{"compound": "reaction AlH(Me-amd)* → AlH* + Me-amd* on Al/Cu-terminated θ-CuAl2(101)", "system": "Me-amd: N,N'-dimethylacetamidinate", "method": "rev-vdW-DF2", "Al-N bond length in the transition state (breaking bond) [Å]": 2.31, "magnitude of the TS imaginary frequency with the slab atoms held fixed [cm-1]": 41, "net Bader charge of the adsorbate at the transition state [e]": -0.63, "zero-point energy contribution to the forward activation barrier [eV]": -0.01}